Simulation summary

We ran hybrid DFT (HSE06) on MnCoNaCl₆ (C2/c, no. 15) and found that its computed bandgap is 1.8 eV.